Calculated properties

compound & space group & system & theory & distance between cadmium and its closest atom, for Cd on the site nearest the fault plane [Å] & shortest interatomic distance to Cd at a site far from the fault [Å] & relaxation volume far from the fault [Å3] \\
\hline
Zr & P6_3/mmc & substitutional Cd solute on the Zr site at the (0001) deformation fault (I2) & r2SCAN & 3.192 & 3.168 & -4.2 \\